DFT results

Calculations on MoCl5 adsorbed on clean W(110) surface (1.13 nm² surface unit cell) with r2SCAN+rVV10 (remark: a lower, reacted state exists) yield a shortest distance from the molecule's Mo to the surface's W of 2.74 Å, a shortest distance from the molecule's Cl to the surface's W of 2.42 Å, an elongation of the molecule's most stretched Mo-Cl bond on adsorption of 18 % and a net Bader charge of the adsorbed molecule of -1.73 e.